Simulation summary

We ran RPBE on tetragonal BaSnO2S (P4/mmm, No. 123) (remark: doubtful) and found that its electronic density of states near the Fermi level (within about 0.2 eV) is 0.167 states/eV per atom. We ran DFT-LDA on trigonal AgCu2Au (P3m1, No. 156) (+2.4% biaxial strain in the (10-10) plane) and found that its electronic density of states near the Fermi level (within about 0.2 eV) is 0.286 states/eV per atom and its average electron speed at the Fermi level is 11.63 10⁵ m/s. When TaZn3 (Pm-3m) is calculated with GGA-PBEsol, the electronic density of states near the Fermi level (within about 0.2 eV) is 0.311 states/eV per atom, the average electron speed at the Fermi level is 6.000 10⁵ m/s, the polycrystalline shear modulus in the Voigt-Reuss-Hill approximation is 81.83 GPa, the E_VRH is 207.4 GPa, the elastic stiffness coefficient c11 is 225.4 GPa and the elastic stiffness coefficient c12 is 109.9 GPa. We ran GGA-PBEsol on BaCoOSe (Cmcm) and found that its electronic density of states near the Fermi level (within about 0.2 eV) is 0.598 states/eV per atom, its spin polarisation of the electronic states near the Fermi level is -57.38 % and its max. atomic spin moment ms is 2.234 μB. When rhombohedral Li2Mg4CoAu (R-3m, No. 166) (+2.4% uniaxial strain along [0001], other dimensions held) is calculated with GGA-PBEsol, the electronic density of states near the Fermi level (within about 0.2 eV) is 0.536 states/eV per atom, the strain-induced change in total energy is 3.353 meV/atom and the uniaxial stress (+ tensile, − compressive) is 2.683 GPa. When a sheet of CdSnS3 is calculated with r²SCAN, the electronic density of states near the Fermi level (within about 0.2 eV) is 0.317 states/eV per atom. When Ba2PbSnO6 (P4/mmm) is calculated with GGA-PBEsol (remark: doubtful), the electronic density of states near the Fermi level (within about 0.2 eV) is 0.229 states/eV per atom. When RuNiAl2 (P4/mmm) (+3% shear strain between [100] and [001]) is calculated with WC, the electronic density of states near the Fermi level (within about 0.2 eV) is 0.351 states/eV per atom and the average electron speed at the Fermi level is 5.274 10⁵ m/s. We ran optB88-vdW on WTi3Si4 (Pmm2) (-4.5% uniaxial strain along [001]) and found that its electronic density of states near the Fermi level (within about 0.2 eV) is 0.565 states/eV per atom. We ran GGA-PBEsol on rock-salt vanadium monocarbide and found that its electronic density of states near the Fermi level (within about 0.2 eV) is 0.551 states/eV per atom and its average electron speed at the Fermi level is 4.759 10⁵ m/s. We ran optB88-vdW on cubic Ag3Sn (Pm-3m, No. 221) and found that its electronic density of states near the Fermi level (within about 0.2 eV) is 0.315 states/eV per atom and its average electron speed at the Fermi level is 11.25 10⁵ m/s. We ran GGA-PBEsol on monoclinic PdNiGe2 (P2_1/m, No. 11) (on the lattice of PdNiSi2) and found that its electronic density of states near the Fermi level (within about 0.2 eV) is 0.296 states/eV per atom.